When a sheet of ScSiTe3 in P-31m (1 layer) is calculated with HSE06+D3, the mean NN distance is 2.553 angstrom, the vertical distance between the top and bottom atoms is 3.730 angstrom and the lattice parameter along the a axis is 6.999 angstrom.

We ran HSE06 on orthorhombic Ga3NPAs(010) in Imm2 (5.5 Å thick film) and found that its mean NN distance is 2.152 angstrom, its slab thickness between the outermost nuclei is 4.453 angstrom and its minimum distance between any two atoms is 1.941 angstrom.

We ran r2SCAN on tetragonal Y4ScSb5(100) in I4/m (14.4 Å thick film) and found that its mean NN distance is 2.984 angstrom, its slab thickness between the outermost nuclei is 14.02 angstrom and its minimum distance between any two atoms is 2.841 angstrom.

When hexagonal LiAuC2(11-20) in P-6m2 (5.6 Å thick film) is calculated with HSE06, the mean NN distance is 1.664 angstrom, the slab thickness between the outermost nuclei is 3.949 angstrom and the minimum distance between any two atoms is 1.235 angstrom.

When tetragonal RbNaSe(100) in P4/nmm (7.2 Å thick film) is calculated with HSE06, the mean NN distance is 2.985 angstrom, the slab thickness between the outermost nuclei is 5.061 angstrom and the minimum distance between any two atoms is 2.737 angstrom.

When the (010) surface of Ba2AgIn2 in C2/m (5.2 Å film) is calculated with PBEsol, the mean NN distance is 2.932 angstrom, the slab thickness between the outermost nuclei is 3.758 angstrom and the minimum distance between any two atoms is 2.715 angstrom.

We ran r2SCAN on the (110) surface of MgSc3Pd2 in P4/mmm (9.5 Å film) and found that its mean NN distance is 2.774 angstrom, its slab thickness between the outermost nuclei is 7.304 angstrom and its minimum distance between any two atoms is 2.614 angstrom.

We ran r2SCAN on monoclinic SrPt2In2(110) in C2/m (12.1 Å thick film) and found that its mean NN distance is 2.777 angstrom, its slab thickness between the outermost nuclei is 11.08 angstrom and its minimum distance between any two atoms is 2.690 angstrom.